Computed values

| Compound | Symmetry | System | Functional | Remark | Result |
|---|---|---|---|---|---|
| Cs₂LiVO₄ | Cmc2₁ | - | PBE | doubtful | hole mass (harmonic mean over directions) 8.947 m_e |
| Mg4S2SeTe | P3m1 | - | r²SCAN | without LO-TO splitting | top optical phonon 367 cm⁻¹ |
| GaAl3P2As2 | Pmm2 | - | HSE06@PBE | - | computed band gap 1.92 eV |
| In₃AsSb₂ | Imm2 | -1.5% uniaxial strain along [100] | PBE | - | volume 33.9 Å³ per atom |